tetragonal CFN (I4mm, no. 107)
functional: HSE06+D3
remark: doubtful: two programs disagree under rVV10
average volume per atom: 17 Å3/atom

trigonal CsGeO6I (P312, no. 149)
functional: MACE-MPA-0 (machine-learned potential)
remark: without LO-TO splitting
highest optical phonon frequency at Γ: 632 1/cm